amorphous gallium zinc oxide with an atomic Ga:Zn ratio of 1:5, Zn atom (bonded to 4 O at 1.94 to 2.05 Å), sample 4, generated by quenching, no defect introduced
functional: r2SCAN
remark: such values missed their lab check; a learned potential made the glass
quadrupole coupling C_Q of ⁶⁷Zn: 23.8 MHz
field-gradient asymmetry η: 0.27

amorphous indium zinc oxide with an atomic In:Zn ratio of 1:5, Zn atom (bonded to 3 O; to 4 O without the defect; 3.87 Å from the defect) at an O vacancy (charge +2; the missing O was bonded to 1 In and 3 Zn; nearest metals Zn at 2.0 Å, Zn at 2.2 Å, Zn at 2.5 Å, In at 2.6 Å and In at 3.3 Å)
functional: LAK on r2SCAN geometries
remark: such values missed their lab check; a learned potential made the glass
quadrupole coupling C_Q of ⁶⁷Zn: 56.5 MHz

amorphous Ga-Zn oxide (Ga:Zn = 1:2), Zn atom (bonded to 4 O; 3.59 Å from the defect) at an O vacancy holding one H (charge -1; as H on metal; the missing O was bonded to 3 Ga; nearest metals Ga at 1.5 Å, Ga at 1.9 Å, Ga at 2.0 Å, Zn at 2.5 Å and Zn at 3.4 Å)
functional: HSE06 on r2SCAN geometries
remark: such values missed their lab check; a learned potential made the glass; it may ionize in a larger cell; metals trap two of the electrons, and in HSE06 such forms are almost never as stable as charge +1; the sign means little, as η is near 1
quadrupole coupling C_Q of ⁶⁷Zn: 24.8 MHz